compound	case	theory	remark	quadrupole coupling C_Q of ¹⁷O [MHz]	field-gradient asymmetry η
amorphous InGaZnO4 cooled from the melt at 3 K/ps	O atom (bonded to 1 In, 1 Ga and 1 Zn; 3.68 Å from the defect) at an O vacancy (charge +2; the missing O was bonded to 1 In, 1 Ga and 2 Zn; nearest metals Zn at 1.8 Å, Zn at 1.8 Å, Ga at 2.7 Å, In at 3.0 Å and Zn at 3.0 Å)	DFT-r2SCAN	such values missed their lab check; a learned potential made the glass; includes a lasting rearrangement of the glass	2.22	0.82